Computed values

When Ga$_2$AsBi (P3m1, no. 156) (ε_[1$\bar{1}$00] = -2%, uniaxial) is calculated with PBE, the V/N is 28.2 Å^3/atom.